Simulation summary

Formula & Symmetry & Case & Functional & Remark & Theoretical band gap [eV] \\
\hline
rhombohedral Tl₆WO₁₂ & R-3 & - & evGW0@PBEsol & - & 0.7 \\
PtTi & R-3m & - & DFT-PBEsol & - & 0.0 \\
rhombohedral Mg₂GaAl₃O₈ & R3m & (10-10) in-plane biaxial strain of -1.2% & GW (G0W0 from r2SCAN) & - & 6.8 \\
monoclinic InGa₂NAsP & Pm & Pm-type order, 67% pairs of dissimilar atoms & DFT-PBEsol & - & 0.0 \\
monoclinic Hf₂Ti₂S₅Se₃ & Pm & - & DFT (LDA) & - & 0.0 \\
tetragonal LaNi₂B₂C & I4/mmm & - & PBEsol+SOC & - & 0.0 \\
monoclinic WCr₁₀ & C2/m & (010) in-plane biaxial strain of +0.5% & DFT (r2SCAN) & - & 0.0 \\
trigonal HfNbCGe & P-3m1 & - & TM & - & 0.0 \\
monoclinic Mg₂HgZnSe₃S & Cm & 1.5 GPa & DFT (r2SCAN) & - & 1.8 \\
Mg2ZrMoN4 & P2/m & - & hybrid DFT (HSE06) & - & 0.0 \\
TiZr3S4Se4 & P3m1 & -1% uniaxial strain along [1-100] & HSE06+D3 & - & 0.8 \\
rhombohedral BaCaIr₃Rh & R-3m & - & DFT-PBEsol & - & 0.0 \\
orthorhombic Fe₁₃Ni & Amm2 & (100) in-plane biaxial strain of +0.75% & DFT (r2SCAN) & doubtful: it relaxed to a cell whose proportions differ from the given one's by over 8% & 0.0 \\
orthorhombic Li₂HgSnS₂Te₂ & Fmm2 & - & DFT (r2SCAN) & - & 0.6 \\
orthorhombic BaLi₄P₂ & Cmmm & - & r2SCAN+D3(BJ) & - & 0.0 \\
orthorhombic Sr₄MgZn₃Ge₄ & Pmm2 & - & hybrid DFT (HSE06) & - & 0.0 \\